First-principles data

compound & case & functional & remark & energy of the +2/+1 transition level relative to the valence-band edge of GaN [eV] \\
\hline
F-decorated N dangling bond with two Si neighbours near the interface of Si$_{3}$N$_{4}$ on the polar surfaces of GaN & 2.5 Å into amorphous Si$_{3}$N$_{4}$ from interface 2 (N face, (000-1), of GaN) & HISS & one site in one model; the glass itself may hold the carrier; a lower structure may be missing; the passivant doesn't stay bonded at the defect; the defect moves or rebonds away from this site; the same calculation in HSE06 missed its lab check & 0.96 \\